First-principles data

Crystal; Space group; Case; Functional; Transition level above valence band (0/-1) [eV]; Transition level below conduction band (0/-1) [eV]
monoclinic InGaZnO4 (IGZO); P2/m, no. 10; Au_Ga, no cation disorder, net spin moment per supercell 0 μB in charge state 0 and 1 μB in charge state -1; DD-r²SCAN; 2.94; 1.14